DFT results

Q: What does r2SCAN+rVV10 give for orthorhombic K2SrCdSb2 (Pmc2_1)?
A: The m_e* is 0.15 m_0.

Q: What does r2SCAN meta-GGA give for tetragonal Cu2GaAlS4 (I-4)?
A: The average volume per atom is 18.5 Å³/atom.

Q: What does HSE06 hybrid DFT give for tetragonal GaSbO4 (gallium antimonate) (I4_1md)?
A: The computed smallest valence-to-conduction band separation at the same k-point is 2.94 eV and the crystal density is 6.60 g/cm^3.
As measured, GaSbO4 (rutile, P42/mnm) has a density of 6.54 g/cm³.

Q: What does HSE06 hybrid DFT give for 1T-zirconium disulfide?
A: The computed smallest valence-to-conduction band separation at the same k-point is 2.45 eV.

Task: estimate the r2SCAN+rVV10 result for monoclinic RbSbO2 (C2/c).
Answer: average volume per atom 20.3 Å³/atom

Q: What does AMSET (r2SCAN's bands fitted to HSE06's, with spin-orbit coupling) give for tetragonal Be2GeO4 (I-42d) (temperature: 900, bands: hse06, carriers: electrons, doping: 19)?
A: The S (AMSET, n_e = 10¹⁹ cm⁻³, T = 900 K) is -308 μV K⁻¹, the AMSET power factor at 900 K and optimal electron doping is 7.1 μW/(cm K²) and the ZT at optimal n-type doping (T = 900 K, assumed κ_L) is 0.39.

Task: estimate the HSE06 hybrid DFT result for rhombohedral SrGa2SnO6 (R-3).
Answer: net magnetization 0.00 Bohr magnetons per atom

Task: estimate the r2SCAN meta-GGA result for cubic Mo2Ni3Ga8 (I-43d).
Answer: root-mean-square Fermi speed ⟨v_F²⟩^(1/2) 1.53 10⁵ m/s

Q: What does r2SCAN, from the optical spectrum give for cubic Y4PtZn3 (Im-3m)?
A: The intraband plasma energy ħω_p is 3.54 eV.

Q: What does rev-vdW-DF2 give for rhombohedral Pd2AlI2 (R-3m)?
A: The average volume per atom is 24.7 Å³/atom.

Q: What does HSE06 hybrid DFT give for trigonal Ni2Hf2SeS3 (P3m1)?
A: The computed smallest valence-to-conduction band separation at the same k-point is 1.10 eV.

Q: What does r2SCAN meta-GGA give for CsAu(OH)2 (C2)?
A: The computed energy band gap is 3.64 eV.

Task: estimate the DFT (PBEsol) result for Li2PdGa (F-43m).
Answer: net magnetization 0.00 Bohr magnetons per atom

Task: estimate the r2SCAN, of the electrons alone result for monoclinic YSeCl (P2_1/m).
Answer: double refraction 0.335 and real part of the refractive index 2.022

Q: What does r2SCAN+rVV10 give for tetragonal LiHg2In2 (I4/mmm)?
A: The ΔE_f is -0.16 eV per atom.

Q: What does r2SCAN meta-GGA give for GeAs2-type silicon diphosphide?
A: The net magnetization is 0.00 Bohr magnetons per atom.

Task: estimate the r2SCAN+rVV10 result for orthorhombic NaLi2Ni2N2 (Cmmm).
Answer: plasma energy (minimum over polarisation directions) 1.25 eV, total solar absorptance of a smooth, flat surface 56 %, −ε′/ε″ (633 nm) 0.54, reflectivity at 633 nm 43 %, visible light transmission (VLT) at 10 nm film thickness 71 % and difference in %R between polarizations (λ = 633 nm) 73 points

Task: estimate the r2SCAN meta-GGA result for monoclinic Ca4Au5Ge3 (Cm).
Answer: crystal density 8.83 g/cm^3, E_compound − E_competing phases 2 meV atom⁻¹, atomization energy per atom 3.87 eV per atom and N(E_F) 0.35 per eV per atom

Task: estimate the r2SCAN+rVV10 result for monoclinic Na2AgNbSe4 (C2).
Answer: average volume per atom 23.7 Å³/atom

Q: What does isotropic Eliashberg theory in PBEsol give for hexagonal LaMgZn (P-62m)?
A: The superconducting transition temperature from isotropic Eliashberg theory is 1.2 K.

Q: What does r2SCAN meta-GGA give for tetragonal Pt5CdSb (P4/mmm)?
A: The net magnetization is 0.00 Bohr magnetons per atom.

Task: estimate the r2SCAN+rVV10 result for K2PaNbO6 (Fm-3m).
Answer: net magnetization 0.00 Bohr magnetons per atom

Q: What does r2SCAN meta-GGA give for Na3LiF4 (R-3m)?
A: The ΔE_f is -2.98 eV per atom.

Q: What does r2SCAN meta-GGA give for orthorhombic HgSO4 (mercuric sulfate) (Pmn2_1)?
A: The Fröhlich polaron coupling constant α_e of conduction-band electrons is 2.60, the binding energy of the large electron polaron is 97.5 meV, the average energy of the polar LO modes is 36 meV, the electronic dielectric constant used for the polaron calculation is 3.58 and the static relative permittivity ε_s entering the polaron model is 12.1.

Q: What does r2SCAN+rVV10 give for RbSn2Br5 (I4/mcm)?
A: The average volume per atom is 31.9 Å³/atom.

Q: What does a relaxation time of 10 fs in r2SCAN with spin-orbit coupling give for Ti2CO2 (R-3m) (temperature: 600, doping: 20)?
A: The (S²σ)_max for electron doping (CRTA, τ = 10 fs, T = 600 K) is 60.2 μW/(cm K²) and the peak thermoelectric power factor (PF) for holes at 600 K with a constant relaxation time of 10 fs is 28.7 μW/(cm K²).

Task: estimate the HSE06 hybrid DFT result for tetragonal Cu2O2S (I-4).
Answer: computed smallest valence-to-conduction band separation at the same k-point 2.39 eV

Q: What does r2SCAN+rVV10 give for PtNbNBr4 (P4)?
A: The ΔE_f is -0.35 eV per atom.

Q: What does a learned potential, harmonic, on a structure that the potential relaxed and DFT didn't give for ZnCN2 (C2/c)?
A: The lowest zone-center optical phonon frequency (MLIP, imaginary shown as negative) is 54 cm-1, the ω_max(Γ) (MLIP, no LO-TO splitting) is 2275 cm-1, the minimum phonon frequency over cell-doubling q-points with a machine-learned interatomic potential (negative values denote imaginary frequencies) is 23 cm-1, the wavenumber of the largest imaginary mode from a machine-learned force field (written as negative, 0 if absent) is 0 cm-1, the maximum phonon frequency (machine-learning potential) is 2297 cm-1 and the mean phonon frequency ⟨ω⟩ (MLIP) is 566 cm-1.

Q: What does HSE06 hybrid DFT give for trigonal CuSbTe2 (copper antimony ditelluride) (P3m1)?
A: The computed energy band gap is 0.81 eV.

Q: What does G0W0 from r2SCAN (with r2SCAN's spin-orbit coupling added) give for cubic Rb2IrTlH6 (Fm-3m)?
A: The computed minimum direct band gap (G0W0+SOC) is 2.95 eV and the lowest direct bandgap relative to the fundamental bandgap (one-shot GW with spin-orbit interaction) is 0.30 eV.

Task: estimate the r2SCAN, from the optical spectrum result for hexagonal Lu2InC (P6_3/mmc).
Answer: intraband plasma energy ħω_p 3.78 eV